According to HSE06 (relaxed in HSE06) + transition-state theory with r2SCAN prefactors, V_O defect in amorphous In-Ga-Zn oxide, In/Ga/Zn = 5/1/6 (independent structural model 4 with 162 atoms) (remark: a learned potential made the glass; not checked against measurements) has an E_a of defect diffusion in charge state +2, 100–400 °C of 1.32 eV and a log D_0 (base 10, D_0 in cm²/s) from the Arrhenius relation D = D_0 exp(-E_a/kT), q = +2, 100 to 400 °C of -1.1.